Simulation summary

Task: estimate the HSE result for the (001) surface of avogadrite (KBF4) [Pnma] (10.5 Å film).
Answer: surface formation energy 0.13 J m-2

Q: What does r2SCAN+SOC give for the (100) surface of HfTi2Al2 [P4/mbm] (3.7 Å film) (remark: doubtful: it includes the strain energy of another functional's geometry)?
A: The surface formation energy is 2.13 J m-2.

Q: What does GGA-PBEsol give for a (112̄0) slab of Cs₃K₂AgSb₂ [R3̄m] (thickness t = 9.3 Å)?
A: The surface formation energy is 0.31 J m-2.

Task: estimate the PET-OMat-S (machine-learned potential) result for a (101̄0) slab of Ti₃In₃Al₂ [P6̄2m] (thickness t = 6.4 Å).
Answer: surface formation energy 1.21 J m-2

Q: What does r2SCAN+D3(BJ)+SOC give for a (100) slab of ordered Ba₀.₇₅Sr₀.₂₅ [C2/m] (thickness t = 12.2 Å) (remark: doubtful: it includes the strain energy of another functional's geometry)?
A: The surface formation energy is 0.36 J m-2.

Task: estimate the HSE result for a (010) slab of Y₂IrNi [P2₁/m] (thickness t = 8.1 Å) (remark: doubtful: it includes the strain energy of another functional's geometry).
Answer: surface formation energy 1.43 J m-2

Task: estimate the rev-vdW-DF2 result for the (110) surface of RbAg3Te2 [C2/m] (8.7 Å film) (remark: doubtful: it includes the strain energy of another functional's geometry).
Answer: surface formation energy 0.37 J m-2

Q: What does r²SCAN give for a (110) slab of Hf₂InB₂ [Cmmm] (thickness t = 6.1 Å)?
A: The surface formation energy is 2.30 J m-2.